Calculated properties

formula  system  functional  remark  ΔH_rxn at 298 K [kJ/mol]
homogeneous gas-phase step Co(2,4-pentanedionate)2 + NH2 ⟶ Co(CH3C(O)CHC(CH2)O)(2,4-pentanedionate) + NH3  acac: acetylacetonate  PW6B95-D3(BJ)//ωB97X-D3(BJ)  the same calculation in ωB97M-V missed its lab check on transition metals' reaction enthalpies  -58.6
gas-phase protolysis Ru(acac)2(CO)2 + HCl → Ru(acac)Cl(CO)2 + Hacac  Hacac: acetylacetone (enol), acac: acetylacetonate  PW6B95-D3(BJ)//ωB97X-D3(BJ)  the same calculation in ωB97M-V missed its lab check on transition metals' reaction enthalpies  57.3